Calculated properties

Hf2ZrSn2S10 (Cm) by HSE06+D3(BJ) → computed E_gap 1.30 eV
tetragonal Pt8Ni (I4/mmm), (100) slab, slab thickness = 12.3 Å by HSE → computed E_gap 0.00 eV
cubic Mg3HgTe4 (P-43m) by PBE0 → computed E_gap 2.56 eV
monoclinic Ge6TeSe5 (Cm), (010) slab, slab thickness = 11.9 Å by PBE0@PBE → computed E_gap 1.87 eV